DFT results

TaNb$_{2}$SnC$_{2}$ (space group P6$_{3}$/mmc) | DFT (r2SCAN) | rigidity modulus 106 GPa | Young's modulus 274 GPa
Co$_{2}$Ni$_{2}$Zn (space group I4/mmm) | DFT (r2SCAN) | rigidity modulus 91 GPa | Young's modulus 236 GPa
Sr$_{5}$In (space group P2$_{1}$/c) | DFT (r2SCAN) | rigidity modulus 8 GPa | Young's modulus 21 GPa
NaGdZn6Ni12O32 (space group P1) | r²SCAN+U | rigidity modulus 53 GPa | Young's modulus 144 GPa
TaNbWOs (space group F-43m) | DFT (r2SCAN) | rigidity modulus 137 GPa | Young's modulus 352 GPa
Na2Pb5Cl12 (space group C2/m) | r²SCAN+rVV10 | rigidity modulus 10 GPa | Young's modulus 27 GPa
Ta$_{14}$AuS$_{2}$ (space group I4/mmm) | DFT (r2SCAN) | rigidity modulus 48 GPa | Young's modulus 132 GPa
Mg2TaBO6 (space group Pnma) | DFT (r2SCAN) | rigidity modulus 99 GPa | Young's modulus 248 GPa
Ca$_{3}$MgO$_{4}$ (space group Pm$\bar{3}$m) | DFT (r2SCAN) | rigidity modulus 88 GPa | Young's modulus 215 GPa
Zn(N3)2 (space group C2) | r²SCAN+rVV10 | rigidity modulus 8 GPa | Young's modulus 21 GPa
ordered BeTe$_{0.25}$S$_{0.75}$ (space group Pmn2$_{1}$) | DFT (r2SCAN) | rigidity modulus 60 GPa | Young's modulus 145 GPa
Mg$_{3}$NiO$_{4}$ (space group P4/m) | r²SCAN+U | rigidity modulus 30 GPa | Young's modulus 81 GPa
KMo6S12 (space group P-1) | DFT (r2SCAN) | rigidity modulus 18 GPa | Young's modulus 45 GPa
Hf$_{4}$Ti$_{2}$TlPbB$_{10}$ (space group P3m1) | DFT (r2SCAN) | rigidity modulus 120 GPa | Young's modulus 283 GPa
Cd$_{3}$Si$_{2}$Se$_{6}$ (space group P$\bar{3}$1c) | r²SCAN+rVV10 | rigidity modulus 20 GPa | Young's modulus 53 GPa
In$_{2}$VO$_{4}$(AsO$_{4}$) (space group Amm2) | DFT (r2SCAN) | rigidity modulus 45 GPa | Young's modulus 115 GPa
Hf$_{2}$TaSe$_{6}$ (space group P$\bar{3}$1m) | r²SCAN+D4 | rigidity modulus 24 GPa | Young's modulus 59 GPa
Cs$_{16}$Li$_{16}$Co$_{7}$O$_{28}$(PO$_{4}$) (space group P1) | r²SCAN+U | rigidity modulus 20 GPa | Young's modulus 51 GPa
AcAu$_{2}$ (space group P6/mmm) | r²SCAN+rVV10 | rigidity modulus 20 GPa | Young's modulus 55 GPa
Cu$_{2}$MgGeSe$_{4}$ (space group I$\bar{4}$2m) | r²SCAN+rVV10 | rigidity modulus 24 GPa | Young's modulus 65 GPa
orthorhombic perovskite GdRhO$_{3}$ | DFT (r2SCAN) | rigidity modulus 75 GPa | Young's modulus 201 GPa
FeReO$_{5}$ (space group P4/n) | r²SCAN+U | rigidity modulus 23 GPa | Young's modulus 53 GPa
TiVC2 (space group R-3m) | r²SCAN+rVV10 | rigidity modulus 220 GPa | Young's modulus 530 GPa
Ti$_{35}$N$_{36}$ (space group P3m1) | DFT (r2SCAN) | rigidity modulus 195 GPa | Young's modulus 479 GPa